First-principles data

formula  case  functional  remark  isotropic hf interaction constant a of ⁶⁹Ga [MHz]  ⁶⁹Ga anisotropic hyperfine parameter b (A∥ = a + 2b) [MHz]
GaN  pair made of zinc incorporated on the gallium sublattice and cadmium incorporated on the gallium sublattice, charge 0, spin 1, about C1 symmetry, nucleus: Ga with 4 N at 1.93 to 1.95 Å, 1.93 Å from the atom with the most spin, mean of 2 alike  HSE06  the isotropic part lacks core polarization  -44.5  -0.79
β-Ga2O3  pair made of beryllium incorporated on the gallium sublattice and beryllium incorporated on the gallium sublattice, charge -1, spin 1/2, on the Ga site with 4 O at a mean 1.84 Å and the Ga site with 4 O at a mean 1.84 Å, about Cs symmetry, nucleus: Ga with 6 O at 1.94 to 2.06 Å, 3.22 Å from the atom with the most spin  PBEsol on HSE06 geometries  the isotropic part lacks core polarization  -4.23  0.47